Computed values

Within PET-MAD-S 1.6 (machine-learned potential), VWCN (R3m) is found to have an E_f of -0.43 eV atom⁻¹.